Calculated properties

V3Cr2Ga2 (C2/m) / r²SCAN / maximum integrated spin magnetization within an atomic sphere: 2.09 μ_B
Sr3Cr2HfO9 (C2) / r2SCAN+U / maximum integrated spin magnetization within an atomic sphere: 1.64 μ_B